Simulation summary

1. SiO2 on Si(001) (model 3), O atom (bonded to 2 Si at 1.65 Å with an angle of 129°; 2.7 Å from the defect's centre; 1.0 Å into the Si from the interface) at a Si dangling bond (backed by three Si, a centre of the Pb family) with added OH (charge 0; 0.3 Å into the Si from the interface) in a stack: HSE06 ΔSCF (remark: atoms' shifts narrowly missed their lab check; one small model of the interface; includes a wider rearrangement of the stack; atoms move off their sites) change in the same atom's O 1s binding energy on introducing the defect 0.43 eV
2. amorphous In-Zn-O with In:Zn = 1:1, O atom (neighbours Zn at 1.96 Å (which has 4 O), In at 2.07 Å (5 O), In at 2.12 Å (5 O); 2.57 Å from the defect) at interstitial H (charge -1; as H on metal; nearest metals Zn at 1.7 Å, In at 1.8 Å, Zn at 2.7 Å, Zn at 2.8 Å and Zn at 2.8 Å): r2SCAN ΔSCF (remark: not checked against measurements; a learned potential made the glass; usually not the lowest form at this charge; without the cell's charged background, about 0.2 eV higher per unit of positive charge) O 1s binding energy relative to the average for oxygen in the defect-free film -0.20 eV